Compound & Symmetry & System & Functional & Result \\
\hline
CuCoPtNi & Pmmm & - & PBEsol & density of states within about 0.2 eV of the Fermi level 1.366 states/eV per atom; spin polarisation near the Fermi level -65.54 %; largest spin moment on one atom 1.795 μB \\
Cd$_3$SeTe$_2$ & P3m1, No. 156 & on the lattice of Hg3SeTe2 & PBEsol & mean distance to the nearest neighbour 2.733 Å; mean distance from the Cd site to its 4 nearest neighbours 2.768 Å \\
Ge$_4$ScBi$_3$Te$_{10}$ & Pm, No. 6 & - & r2SCAN & density 6.320 g/cm³; mean distance to the nearest neighbour 2.838 Å; lattice constant a 9.684 Å; lattice constant b 6.026 Å; lattice constant c 10.09 Å; β of the conventional cell 92.38 ° \\
Mg3ZnO4 & Cmmm & - & optB88-vdW & volume 9.7 Å³ per atom \\